TASK predicts that an N vacancy near the interface of SiO2 on Si3N4 (4.6 Å into the amorphous Si3N4 from interface 1, at a site bonded to 3 Si) (remark: one site in one model; the glass itself may hold the carrier; not converged with the cell's size; the same calculation in HSE06 missed its lab check) has a -2/-3 CTL referenced to the VBM of amorphous Si3N4 of 4.11 eV.